First-principles data

Crystal & Symmetry & Theory & Magnetic moment [μ_B/atom] \\
\hline
TlTaSe$_3$ & Pnma & HSE06+D3 & 0.00 \\